DFT results

Formula, Space group, Case, Theory, Result
stannite copper zinc germanium selenide, -, (001)-oriented surface, r2SCAN, surface energy 0.38 J m-2
PbAl2O5, Cmcm, -, r2SCAN, magnetic moment per atom 0.00 μB/atom
SrFeSbO5, C2/c, -, HSE06, magnetic moment per atom 0.00 μB/atom
TiVO4, P-1, -, r²SCAN+U, atomic volume 10.1 A^3/atom